Simulation summary

| compound | symmetry | method | volume per atom [Å³ per atom] |
|---|---|---|---|
| BaY2MnS5 | I4/mcm | r²SCAN | 22.6 |